Compound, Space group, Case, Method, Remark, Result
C, Fd-3m, "relaxed [100] tensile loading at a fixed hydrostatic pressure of 8 GPa, with the pressurized crystal as the stress and strain reference", DFT-r2SCAN, -, true stress at 15% tensile strain 143.5 GPa; true stress at 17.5% tensile strain 161.1 GPa; true stress at 20% tensile strain 176.5 GPa; true stress at 22.5% tensile strain 190.1 GPa; true stress at 25% tensile strain 201.8 GPa; true stress at 27.5% tensile strain 211.4 GPa
"a single Co adatom on bare tetragonal W2N(001), of the β-Mo2N type", -, -, transition-state theory on RPBE with rev-vdW-DF2's prefactor, "the same calculation in r2SCAN+rVV10 missed its lab check on barriers; the adatom is metastable, as it's lower once it enters or rearranges the surface; the surface is metastable, as it has a lower form", jump rate per path along the easiest diffusion direction at 25 °C 0.00053 s⁻¹; jump rate per path along the easiest diffusion direction at 100 °C 0.81 s⁻¹; jump rate per path along the easiest diffusion direction at 250 °C 3400 s⁻¹; jump rate per path along the easiest diffusion direction at 400 °C 350000 s⁻¹
gas-phase ligand-exchange reaction IrF6 + BH3 → IrHF5 + BH2F, -, -, r2SCAN-D4//ωB97X-D3(BJ), not checked against measurements; strong spin-orbit coupling is left out, ΔH_rxn at 298 K -144.6 kJ mol⁻¹
isolated neutral Ca–Ta atom pair, -, "head-on approach along the lowest potential curve found, at the stated c.m. energy", scalar-relativistic PBE0, not checked against measurements, closest-approach distance at 300 eV 0.840 angstrom; closest-approach distance at 1000 eV 0.608 angstrom; closest-approach distance at 3000 eV 0.4331 angstrom
an extra O atom in amorphous Ta36Si14N50, -, "in one cell, at the most stable site, with nearby atoms Si 1.66, Ta 1.99, Ta 2.14 Å away, without zero-point energy", PBEsol on rescaled r2SCAN geometries, not checked against measurements; a learned potential made the glass, "solution energy E_sol at the lowest-energy site (per atom, referenced to triplet O2 gas) -4.46 eV"
gas-phase reaction Y(NEtMe)3 + H2O → Y(NEtMe)2(OH) + HNEtMe, -, -, ωB97M(2)//PBE0-D3(BJ), not checked against measurements, enthalpy of reaction at 298 K -76.0 kJ mol⁻¹
"SiO2/4H-SiC (polar faces, model 3)", -, Si atom (bonded to 3 O at 1.58 to 1.79 Å and 1 C at 1.94 Å; bonded to the added C; 2.5 Å into the amorphous SiO2 from the interface at the C face (000-1) of 4H-SiC) at interstitial C (charge +2; 1.0 Å into the amorphous SiO2 from the interface at the C face (000-1) of 4H-SiC) in a stack, HSE06 ΔSCF, atoms' shifts narrowly missed their lab check; one small model of the interface; atoms move off their sites; a lower structure may be missing; the frozen core made Si's shifts 12% too large in test molecules, Si 2p core-level shift (CLS) referenced to the same atom in the defect-free cell 2.20 eV
amorphous In-Zn oxide (In:Zn = 1:3), -, "Zn atom (bonded to 4 O; 3.25 Å from the defect) at interstitial H (charge -1; as H on metal; nearest metals Zn at 1.7 Å, In at 1.9 Å, Zn at 2.6 Å, Zn at 2.8 Å and Zn at 3.2 Å)", DFT-r2SCAN, such values missed their lab check; a learned potential made the glass; usually not the lowest form at this charge, ⁶⁷Zn quadrupole coupling constant (C_Q) -18.3 MHz; electric field gradient asymmetry parameter 0.67
gas-phase ion-pair formation e⁻ + InCpMe2 → InCpMe⁺ + CH3⁻ + e⁻, -, -, B2GP-PLYP-D3(BJ)//ωB97X-D3(BJ), not checked against measurements, thermodynamic threshold energy at 0 K 8.33 eV
amorphous In-Ga-Zn oxide (In:Ga:Zn = 1:3:6), -, "O vacancy (charge +1; the missing O was bonded to 1 Ga and 3 Zn; nearest metals Ga at 1.7 Å, Zn at 2.1 Å, Zn at 2.4 Å, Zn at 2.7 Å and Zn at 3.3 Å)", LAK on r2SCAN geometries, not checked against measurements; a learned potential made the glass; this form is never the stable one in HSE06, "standard deviation of the full EPR spectrum due to In, Ga and H hyperfine splittings 116.7 mT; standard deviation of the full EPR spectrum due to In, Ga and H hyperfine splittings excluding the largest-contributing nucleus 11.8 mT; normalized participation ratio of the spin density (~150-atom cell) 0.039"
"anatase TiO2 (001) (bulk I41/amd, free-standing slab, 6 cation layers)", -, "(2×2) surface cell of 57 Å², 8 H2O adsorbed per side", LDA on r2SCAN+rVV10 geometries, not checked against measurements; these methods wrongly put other TiO2 phases below rutile, energy relative to bulk rutile (P42/mnm) and isolated H2O at 0 K -490.7 meV per cation; energy of the parent bulk crystal relative to bulk rutile (P42/mnm) -35.8 meV per cation
NbAs, I4_1md, "free-standing (100) nanofilm (thickness 0.69 nm), 4-atomic-layer slab, ordered H adsorption on the top side at a coverage of 2.4 × 10¹⁴ atoms/cm², conduction along [001] at 300 K", RPBE on rescaled r2SCAN geometries, not checked against measurements; a slightly lower magnetic state may exist, ballistic conductance per unit width 2.20 G₀/nm; ballistic conductance per unit area 0.244 ×10¹⁵ S/m²; bulk-normalized ballistic conductance per area 11.0; ratio of electrical conductivity to that of the bulk for a common constant relaxation time 10.8
amorphous In-Ga-Zn oxide (In:Ga:Zn = 2:3:1), -, "In atom (neighbours O at 2.07, 2.08, 2.18, 2.27 and 2.29 Å; nearest metal In at 3.12 Å; 4.51 Å from the defect) at an O vacancy (charge +1; the missing O was bonded to 3 In; nearest metals In at 2.0 Å, In at 2.1 Å, In at 2.5 Å, Zn at 3.4 Å and Ga at 3.5 Å)", HSE06 on r2SCAN geometries, a learned potential made the glass; this form is never the stable one in HSE06, s-projected atomic spin population (PAW sphere) 0.005 electrons; spin-up minus spin-down p occupancy of the atom's PAW sphere 0.001 electrons; nd↑ − nd↓ in the atom's PAW sphere 0.001 electrons
gaseous ZnEt2(NMe3), -, name: diethyl(trimethylamine)zinc, PBE0-D3(BJ)//ωB97X-D3(BJ), not checked against measurements, vertical IE 7.56 eV; AIE 6.82 eV
atomic chlorine adsorbed as a layer on Mo(110), -, lateral cell area: 1.12 nm², RPBE//rev-vdW-DF2, -, "average formation energy per adsorbate with respect to Cl2 gas, 0.9 adsorbates/nm² -2.54 eV; average formation energy per adsorbate with respect to Cl2 gas, 3.6 adsorbates/nm² -2.58 eV; average formation energy per adsorbate with respect to Cl2 gas, 5.3 adsorbates/nm² -2.52 eV; average formation energy per adsorbate with respect to Cl2 gas, 7.1 adsorbates/nm² -2.41 eV; average formation energy per adsorbate with respect to Cl2 gas, 8.0 adsorbates/nm² -2.30 eV; average formation energy per adsorbate with respect to Cl2 gas, 8.9 adsorbates/nm² -2.19 eV"
the reaction CCCCC* → CCCC* + C* on Ni/Si-terminated NiSi(111), -, -, harmonic transition-state theory on r2SCAN+rVV10//rev-vdW-DF2, the same calculation in rev-vdW-DF2 missed its lab check on barriers; the surface itself rearranges, "log10 of the forward rate constant in s⁻¹ at 200 °C -5.9; log10 of the forward rate constant in s⁻¹ at 300 °C -2.5; log10 of the forward rate constant in s⁻¹ at 400 °C -0.1; log₁₀(k_−1/s⁻¹), reverse step, per site with θ = 1 for each reacting adsorbate, T = 300 °C -6.1"
amorphous AlOF, -, "reaction AlI2* + F* → Al vacancy + AlFI2(g) at a top Al atom (originally bonded to 4 F and 2 O), in a rebuilt form of the surface, 1.39 nm² cell", RPBE//r2SCAN+rVV10, not checked against measurements; a state may be metastable; one site of one small amorphous model, E_des of the etch product 1.96 eV
N on O's site in amorphous In-Ga-Zn oxide (In:Ga:Zn = 5:1:3), -, "at an O site originally bonded to Ga at 1.85 Å, Zn at 1.94 Å, Zn at 1.95 Å", HISS, "a learned potential made the glass; not checked against measurements, and a related check on crystals missed; one site in one model", (+/-) thermodynamic transition level below the conduction band edge 1.22 eV; (+/-) thermodynamic transition level above the valence band edge 1.90 eV
amorphous Si3N4 with 4.3 NH2 and 4.3 NH per nm², -, "reaction [C2H3O2]* + RuCpEt(CO)2 → [C2H3O2]Ru(C5H5)Et(CO)* + CO (RuCpEt(CO)2 = dicarbonyl(cyclopentadienyl)(ethyl)ruthenium) at a full inhibitor layer of acetic acid (bound by AcOH + NH2* → C2H3O2* + NH3; 4.3 per nm²), 1.16 nm² cell", ωB97M-V//r2SCAN+rVV10, not checked against measurements; its edge-sharing tetrahedra may be unusually reactive; one patch of a glass that a learned potential made; the slab has a lower form, reaction energy from the separated reactants to the adsorbed products 0.70 eV
a regular Hf-O bond near the interface of amorphous HfO2 on amorphous InGa3Zn2O8, -, "3.0 Å into the amorphous HfO2 from interface 1, total charge 0, reaction: Hf-O + H2 → Hf-H + H-O", RPBE, one path at one site in one model; the reactants have a lower arrangement; not checked against measurements, "initial-state energy, EIS, with the lone neutral site and H2 in the gas phase as the energy zero 1.71 eV"
gas-phase reaction CH3CH2OH → CH2OH + CH3, -, -, a collision-limit estimate on r2SCAN-D4//PBE0-D3(BJ) with Lindemann falloff, not checked against measurements, "common logarithm of an upper bound to k in s⁻¹ at 300 °C, N2 bath gas at 100 Pa -12.1"
SiH2(NEt2)2 adsorbed on bare MgO(100), -, "coverage 0.57 per nm², intact", r2SCAN+rVV10, not checked against measurements, adsorption energy (negative if bound) -1.89 eV
"polar orthorhombic (Pca21) ZrO2 with Ga on 3.12% of the cation sites, Sc on 3.12% of the cation sites and compensating vacancies on 1.56% of the O sites", -, "stress-free, one quasi-random Zr30GaScO63 cell, lowest unconstrained path found for polarization reversal in 32 formula units", DFT-PBEsol, not checked against measurements, polarization switching barrier 29.9 meV per formula unit
CaF2, Fm-3m, "yttrium dopant on a calcium site, charge +1, atom: Ca with 8 F at 2.33 to 2.42 Å, 3.9 Å from the defect", DFT-r2SCAN, -, QTAIM atomic charge of Ca in the ground state 1.69 e; change in Ca Bader charge relative to the perfect crystal 0.00 e